Crystal & Case & Theory & Remark & Transition-state energy referenced to the vapour-phase reactant [eV] \\
\hline
the reaction CH3CH2OH* → CH2CH2OH* + H* on Mo(110) precovered with 3.6 PF3 per nm² & 1.12 nm² cell & RPBE//rev-vdW-DF2 & any barrier to entering the layer is left out & 0.69 \\
the reaction N2H4* → NH2NH* + H* on Ru(10-15) precovered with 1.2 dmbd per nm² & 1.69 nm² cell, dmbd: 2,3-dimethylbutadiene & rev-vdW-DF2 & this method missed its lab check on clean surfaces' barriers; any barrier to entering the layer is left out & -1.25 \\
step CH$_{3}$OH* → CH$_{2}$OH* + H* on hfac-precovered Ir(111) (1.9 hfac/nm²) & 1.61 nm² cell, hfac: hexafluoroacetylacetonate & rev-vdW-DF2 & this method missed its lab check on clean surfaces' barriers; any barrier to entering the layer is left out & 0.03 \\
H$_{2}$O$_{2}$* → 2 OH* on Cp-precovered Rh(111) (1.9 Cp/nm²) & surface cell area 1.57 nm² & rev-vdW-DF2 & this method missed its lab check on clean surfaces' barriers; any barrier to entering the layer is left out & -0.70 \\
MoOCl$_{4}$(ads) → MoOCl$_{3}$(ads) + Cl(ads) on tetragonal MoSi$_{2}$(112) (Si termination, Cl precoverage 6.5 nm⁻²) & surface cell area 1.24 nm² & r2SCAN+rVV10//rev-vdW-DF2 & the same calculation in rev-vdW-DF2 missed its lab check on clean surfaces' barriers; the saddle has no imaginary mode on a rigid slab; the surface itself rearranges; the layer rearranges into a higher form than its reference, and a lower one may exist; may include a further rebuilding of the surface; any barrier to entering the layer is left out & -0.86 \\